DFT results

compound & system & method & remark & stable defect charge at E$_F$ − E$_V$ = 0, with E$_V$ that of a-In$_2$O$_3$ [e] & equilibrium charge state at E$_F$ = E$_C$ in a-In$_2$O$_3$ [e] \\
\hline
oxygen vacancy with incorporated nitrogen near the interface between amorphous HfO$_2$ and the amorphous In$_2$O$_3$ beneath it & 1.0 Å into the amorphous HfO2 from interface 1 & r2SCAN & one site in one model; shallow levels aren't counted; includes a wider rearrangement of the stack & 4 & -1 \\